First-principles data

DFT (PBEsol) predicts that Ca4Po3Te (Pm-3m) has a polycrystalline P-wave velocity of 3.421 km s⁻¹, a polycrystalline transverse sound velocity of 1.987 km s⁻¹ and a Debye temperature Θ_D from the average sound velocity of 204.7 K.

DSH predicts that rhombohedral MgZnSe₂ (No. 160) has a calculated smallest valence-to-conduction band gap at the same k-point of 3.342 eV.